Computed values

1. intermetallic Y3Zn2Al (space group C2/m, monoclinic): PBEsol electronic DOS in a window of about ±0.4 eV centered on the Fermi energy 0.791 states/eV per atom, maximum phonon frequency at Γ (simulation cell) 264.1 cm-1
2. hafnium copper sulfide HfCu3S4 (space group P-43m, cubic): r²SCAN+SOC electronic DOS in a window of about ±0.4 eV centered on the Fermi energy 0.729 states/eV per atom
3. ruthenium cobalt nickel silicide RuCo2NiSi8 (space group P4/mmm, tetragonal): BLYP (remark: doubtful) electronic DOS in a window of about ±0.4 eV centered on the Fermi energy 0.354 states/eV per atom
4. Al4Bi3In2P3 (space group P3m1, trigonal): LDA electronic DOS in a window of about ±0.4 eV centered on the Fermi energy 0.164 states/eV per atom
5. lithium iridium bismuth oxide LiIrBi2O6 (space group R3, rhombohedral): vdW-DF-C09 electronic DOS in a window of about ±0.4 eV centered on the Fermi energy 0.505 states/eV per atom
6. intermetallic MnFeZnAl3 (space group I4/mmm, tetragonal), on the lattice of MnFeAgAl3: AM05 electronic DOS in a window of about ±0.4 eV centered on the Fermi energy 0.787 states/eV per atom, spin polarization near the Fermi level -48.82 %, max. atomic spin moment m_s 1.946 μ_B
7. Zr2S (space group Cmcm): HSEsol electronic DOS in a window of about ±0.4 eV centered on the Fermi energy 0.338 states/eV per atom
8. intermetallic ZrSc2Al9 (space group P-3m1, trigonal): r2SCAN electronic DOS in a window of about ±0.4 eV centered on the Fermi energy 0.315 states/eV per atom, Hill-averaged shear modulus G_H 77.30 GPa, VRH Young's modulus 184.5 GPa, maximum phonon frequency at Γ (simulation cell) 346.3 cm-1, ν_H 0.194, polycrystalline P-wave velocity 7.682 km s⁻¹
9. delta-WN (space group P-6m2): SOGGA electronic DOS in a window of about ±0.4 eV centered on the Fermi energy 0.495 states/eV per atom
10. Ca2CdPd2 (space group C2/m): PBEsol electronic DOS in a window of about ±0.4 eV centered on the Fermi energy 0.426 states/eV per atom, maximum phonon frequency at Γ (simulation cell) 212.1 cm-1
11. lead silicide Pb3Si5 (space group Pmm2, orthorhombic): r2SCAN electronic DOS in a window of about ±0.4 eV centered on the Fermi energy 0.227 states/eV per atom, maximum phonon frequency at Γ (simulation cell) 449.0 cm-1
12. intermetallic Sc2CuAg2 (space group I4/mmm, tetragonal): N12 electronic DOS in a window of about ±0.4 eV centered on the Fermi energy 0.770 states/eV per atom
13. Lu6N3OS2 (space group C2/m, monoclinic): r2SCAN electronic DOS in a window of about ±0.4 eV centered on the Fermi energy 0.243 states/eV per atom
14. NbV3Pd8 (space group C2/m), on the lattice of Ta3NbPd8: LDA (VWN) electronic DOS in a window of about ±0.4 eV centered on the Fermi energy 0.882 states/eV per atom, max. atomic spin moment m_s 0.000 μ_B
15. intermetallic Ba2NaIn (space group Immm, orthorhombic): HSE06 electronic DOS in a window of about ±0.4 eV centered on the Fermi energy 0.802 states/eV per atom
16. InCrO2 (space group R-3m): vdW-DF-cx+U electronic DOS in a window of about ±0.4 eV centered on the Fermi energy 0.075 states/eV per atom, spin polarization near the Fermi level 4.46 %, max. atomic spin moment m_s 3.029 μ_B
17. intermetallic Zr3Rh2Cu (space group P4/mmm, tetragonal): r2SCAN electronic DOS in a window of about ±0.4 eV centered on the Fermi energy 0.803 states/eV per atom, maximum phonon frequency at Γ (simulation cell) 213.1 cm-1
18. Ru4AlGe3 (space group Im-3m): PBEsol electronic DOS in a window of about ±0.4 eV centered on the Fermi energy 0.346 states/eV per atom, Hill-averaged shear modulus G_H 95.84 GPa, VRH Young's modulus 253.5 GPa, maximum phonon frequency at Γ (simulation cell) 322.1 cm-1, mixing enthalpy with respect to Pm-3m RuAl and Pm-3m RuGe -24.94 meV/atom, ν_H 0.323
19. intermetallic NbRuNiCu (space group P-1, triclinic): PBEsol electronic DOS in a window of about ±0.4 eV centered on the Fermi energy 0.414 states/eV per atom
20. Mo3NbS2Se6 (space group P3m1, trigonal): GFN1-xTB (tight binding) (remark: doubtful: it relaxed to a cell whose proportions differ from the given one's by over 8%) electronic DOS in a window of about ±0.4 eV centered on the Fermi energy 0.282 states/eV per atom
21. chromium titanium tantalum carbide CrTiTaC3 (space group Imm2, orthorhombic): PBEsol (remark: doubtful: it relaxed to a cell whose proportions differ from the given one's by over 8%) electronic DOS in a window of about ±0.4 eV centered on the Fermi energy 0.512 states/eV per atom, spin polarization near the Fermi level 33.77 %, maximum phonon frequency at Γ (simulation cell) 774.3 cm-1, max. atomic spin moment m_s 1.381 μ_B
22. nickel palladium silicide Ni3PdSi8 (space group Pm-3m, cubic): MS0 electronic DOS in a window of about ±0.4 eV centered on the Fermi energy 0.279 states/eV per atom, mixing enthalpy with respect to Fm-3m NiSi2 and Fm-3m PdSi2 14.91 meV/atom
23. Zn3CdO4 (space group Pm-3m): PBEsol electronic DOS in a window of about ±0.4 eV centered on the Fermi energy 0.072 states/eV per atom, Hill-averaged shear modulus G_H 59.46 GPa, VRH Young's modulus 160.0 GPa, maximum phonon frequency at Γ (simulation cell) 528.1 cm-1, ν_H 0.345, polycrystalline P-wave velocity 5.886 km s⁻¹
24. niobium molybdenum sulfide Nb3MoS8 (space group R3m, rhombohedral), +3% biaxial strain in the (0001) plane: vdW-DF-cx electronic DOS in a window of about ±0.4 eV centered on the Fermi energy 0.721 states/eV per atom